w-AlN, zinc-zirconium pair ($\mathrm{Zn_{Al}}$–$\mathrm{Zr_{Al}}$), charge +1, spin 1/2, about Cs symmetry, nucleus: N with 3 Al at 1.90 Å and 1 Zn at 2.18 Å, with the most spin by DD-PBE0 on HSE06 geometries => ¹⁴N isotropic hyperfine coupling constant 16.0 MHz, axial part b of the ¹⁴N hyperfine interaction (A∥ = a$_{iso}$ + 2b) 29.1 MHz, C$_{Q}$(¹⁴N) 5.43 MHz, Voronoi spin population of the atom 0.606 electrons